Calculated properties

According to revPBE, fluorite-type CoSi2 has a density of states within about 0.2 eV of the Fermi level of 0.339 states/eV per atom and a mean Fermi velocity of 7.500 10⁵ m/s.

At the DFT (PBEsol) level, Sr2TiTaO6 (P4/mmm, No. 123) shows a calculated band gap of 0.00 eV.

According to DFT (PBE), the (100) facet of MgZn2S2Se (I-4m2, No. 119) (film 8.0 angstroms in thickness) has an electron affinity of 3.70 eV.

According to PET-MAD-S 1.6 (machine-learned potential), Li2CuAlAs2 (R3m, No. 160) has a formation energy of -0.56 eV per atom.